DFT results

TaBiPb2O6 [P4/mmm], under an applied pressure of 3 GPa by r2SCAN → volume per atom 14.9 Å³/atom
NaLiS2 [P3m1] by HSE06@PBE → calculated electronic band gap 2.24 eV